Simulation summary

Formula, Case, Functional, Remark, "log10 of the probability of reaction per impinging gas molecule at 300 °C, provided the layer does not block it"
reaction Mo(C6H6)2* → Mo(cyclo[CCHCHCHCHCH])(C6H6)* + H* on Mo(110) precovered with 9.1 NH per nm², lateral cell area: 1.75 nm², harmonic transition-state theory on rev-vdW-DF2, "this method missed its lab check on clean surfaces' barriers; the barrier may be too high, as the path starts above the reactants' lowest state; the layer rearranges into a higher form than its reference, and a lower one may exist; any barrier to entering the layer is left out; may be too fast, as any rise to the separated fragments isn't counted", 0.0
reaction Ru(dmbd)(CO)3* → Ru(CH3C(CH)C(CH2)CH3)(CO)3* + H* on Ru(0001) precovered with 7.5 O per nm², "1.59 nm² cell, dmbd: 2,3-dimethylbutadiene", harmonic transition-state theory on rev-vdW-DF2, "this method missed its lab check on clean surfaces' barriers; may be too fast, as any rise to the separated fragments isn't counted", 0.0